RPBE on rescaled r2SCAN geometries predicts that vacancy-trapped sulfur in ruthenium metal [P6<sub>3</sub>/mmc] (S at a site neighboring 9 Ru) (remark: not checked against measurements; the small cell strains the interstitial, raising its energy) has an E<sub>b</sub> of interstitial S to the vacancy (no ZPE, E<sub>b</sub> > 0 for attraction) of 4.57 eV and a S–vacancy binding energy (relative to interstitial S, positive for attraction, with r2SCAN ZPE correction) of 4.63 eV.
r2SCAN+rVV10 on rescaled r2SCAN geometries gives S trapped at a vacancy of Si in IrSi [Pnma] (S next to 6 Ir and 2 Si) (remark: not checked against measurements) an E<sub>b</sub> of interstitial S to the vacancy (no ZPE, E<sub>b</sub> > 0 for attraction) of 4.70 eV and a S–vacancy binding energy (relative to interstitial S, positive for attraction, with r2SCAN ZPE correction) of 4.73 eV.
PBEsol on rescaled r2SCAN geometries gives S trapped at a vacancy of N in Ti2N [P42/mnm] (S next to 6 Ti) (remark: not checked against measurements; the lowest interstitial has a host atom off its site, which may take a high barrier to reach; in the undisturbed crystal it would dissolve less, bind to vacancies more strongly and perhaps move faster) an E<sub>b</sub> of interstitial S to the vacancy (no ZPE, E<sub>b</sub> > 0 for attraction) of 2.02 eV and a S–vacancy binding energy (relative to interstitial S, positive for attraction, with r2SCAN ZPE correction) of 2.02 eV.
DFT-r2SCAN predicts that S bound to the Si vacancy in cobalt monosilicide [P2<sub>1</sub>3] (S coordination: 7 Co + 6 Si) (remark: not checked against measurements; the small cell strains the interstitial, raising its energy) has an E<sub>b</sub> of interstitial S to the vacancy (no ZPE, E<sub>b</sub> > 0 for attraction) of 7.44 eV and an E<sub>bind</sub>(S_i–vacancy) incl. ZPE (attraction positive) of 7.47 eV.
r2SCAN+rVV10 on rescaled r2SCAN geometries predicts that S bound to the Si vacancy in titanium monosilicide [Pnma] (S coordination: 7 Ti + 2 Si) (remark: not checked against measurements) has an E<sub>b</sub> of interstitial S to the vacancy (no ZPE, E<sub>b</sub> > 0 for attraction) of 5.65 eV and a S–vacancy binding energy (relative to interstitial S, positive for attraction, with r2SCAN ZPE correction) of 5.67 eV.
PBEsol on rescaled r2SCAN geometries gives S bound to the W vacancy in tungsten mononitride [Pm-3m] (S environment: 3 W + 3 N, off-lattice host N) (remark: not checked against measurements; the lowest interstitial has a host atom off its site, which may take a high barrier to reach; in the undisturbed crystal it would dissolve less, bind to vacancies more strongly and perhaps move faster) an E<sub>b</sub> of interstitial S to the vacancy (no ZPE, E<sub>b</sub> > 0 for attraction) of 3.68 eV and a S–vacancy binding energy (relative to interstitial S, positive for attraction, with r2SCAN ZPE correction) of 3.68 eV.
r2SCAN on rescaled RPBE geometries predicts that S trapped at a vacancy in Ni [Fm-3m] (ferromagnetic, S next to 12 Ni) (remark: not checked against measurements; this functional tends to overestimate metals' moments) has an E<sub>b</sub> of interstitial S to the vacancy (no ZPE, E<sub>b</sub> > 0 for attraction) of 3.40 eV and an E<sub>b</sub>(S–vacancy) for interstitial S (positive = attractive, incl. RPBE ZPE) of 3.46 eV.